Simulation summary

crystal; symmetry; case; method; calculated band gap [eV]
Tl2BaCd2Se4; C2/m; -; HSE; 2.0
HfTi3Si2C6; P3m1; +2.4% axial strain along [11-20] at fixed cross-section; B3PW91; 1.9
HfZrSnS3Se3; Cm; -; PBE0; 1.7
SnPtS4; P-4m2; -; r²SCANh; 2.2
In4AlAs5; Cm; -; r²SCAN; 0.5
InFeIr2; Fm-3m; fixed MgFeIr2 cell; HSE; 0.0
Ta3B2; P4/mbm; -; GGA-PBEsol; 0.0
1T-ZrTe2; P-3m1; uniaxial strain ∥ [1-100]: -1.6%; r²SCAN+D3(BJ); 0.0
Fr3CuAg2Bi2; C2/m; C2/m site ordering, fraction of unlike pairs = 67%; HSE12; 1.6
YNiSb; F-43m; +1.6% biaxial strain in the (001) plane, other dimensions held; HSE; 0.4
CrW2CN2; I4/mmm; -; HSE; 0.0
TaNiSi3; Cmmm; fixed HfNiSi3 cell; HSE; 0.0
Pt16ZrBi; C2/m; -; HSE; 0.0
AgAlSTe; P1; P1 site ordering, fraction of unlike pairs = 58%; GGA-PBEsol; 1.0
KH2PO3Se; Cm; -; PBE0@PBE; 5.9
Al5PAs3Sb; Imm2; -; HSE; 1.7